DFT results

formula	space group	functional	remark	result
KTaO₃/BaTiO₃ interface on SrZr₀.₇₅Hf₀.₂₅O₃(001)	-	a dielectric-dependent hybrid+SOC	this method failed a lab check: barrier for electrons	electron barrier from the first layer into the second -0.279 eV
Pb0.5Ca0.5HfO3/Ca0.5Ba0.5ZrO3 interface on Pb0.5Ca0.5HfO3(001)	-	a dielectric-dependent hybrid+SOC	-	hole barrier from the first layer into the second 1.54 eV; calculated first layer's gap 4.39 eV; calculated second layer's gap 5.54 eV
monoclinic lithium azide (LiN₃)	C2/m, monoclinic	r2SCAN+rVV10	-	calculated band gap 4.14 eV
copper containing dissolved strontium at 450 kelvin	-	DFT-r2SCAN	-	free energy of segregation to grain boundaries -1.96 eV; segregation energy at the deepest site -2.33 eV; volume added per dissolved atom 20.6 Å³
GaSb/In₀.₈₇₅Ga₀.₁₂₅As₀.₄₃₇₅Sb₀.₅₆₂₅ interface on GaSb(001)	-	HSE06+SOC	-	electron barrier from the first layer into the second -0.562 eV; hole barrier from the first layer into the second 0.0553 eV; calculated first layer's gap 0.589 eV; calculated second layer's gap 0.0821 eV
tetragonal V₃B₂(201)/cubic CdS(110)	-	r2SCAN+rVV10	this method failed a lab check: work of separation	work of separation 2.07 J/m²
Heusler Co₂MnGe(110)/delafossite CuCrO₂(011̄2)	-	r2SCAN+rVV10	this method failed a lab check: work of separation	work of separation 1.53 J/m²
tetragonal Sn(110)/hexagonal Nb₃Se₄(101̄0)	-	r2SCAN+rVV10	-	work of separation 1.24 J/m²; shortest distance across 2.80 Å; contact potential 0.868 eV